PBE+D3 run on Au2In3Sn (space group R3m, rhombohedral), Au_In⁰ (site 1 of 3), 24-atom cell, from the pure elements (remark: doubtful: it includes the strain energy of another functional's geometry) finished: defect formation enthalpy ΔH_f = 0.26 eV
PBEsol run on W2Mo (space group Cmme, orthorhombic), (110) facet, 5.1 Å film finished: electron work function = 4.42 eV